DFT results

At the r²SCAN level, a (11-20)-oriented surface of ordered Cd0.5Hg0.5Te (No. 156) (11.5 Å film) shows an ionization potential of 5.38 eV.
At the revPBE+D3(BJ) level, the point defect v(Si)⁰ (site 2 of 2) in ordered Ge0.25Si0.75O2 (No. 65) (24-atom cell) (remark: doubtful: the moment doesn't fit the electron count, so bands are partly filled on this k-mesh) shows a net spin moment of the cell of 3.095 μB and a largest spin moment on one atom of 0.496 μB.
At the PBEsol level, a 2D sheet of Sb3InGa2Se6Te3 (remark: doubtful) shows an electron affinity of 4.28 eV.
At the PBE+D3 level, ordered Cd0.5Zn0.5Te (No. 156) shows a computed widest gap near the Fermi level of 0.907 eV and a computed gap between filled and empty levels of 0.907 eV.
At the r²SCAN+rVV10 level, the point defect Sb(Pb) (next to 13 Li and 1 Pb) in Li7Pb2 (No. 65) (1 in 8) shows a density of states within about 0.4 eV of the Fermi level of 0.208 states/eV per atom.
At the r²SCAN+rVV10 level, a 2D sheet of ordered MoTe1.5S0.5 (No. 8) (1 layer) shows a formation energy of -0.39 eV per atom.
At the SevenNet-0 (machine-learned potential) level, the point defect S(N) (site 2 of 2) in β-tritin tetranitride (1 in 16) shows a substitution energy of -0.40 eV.
At the LDA level, a (010)-oriented surface of hafnium(IV) silicate (No. 65) (9.8 Å film) shows an electron affinity of 6.20 eV.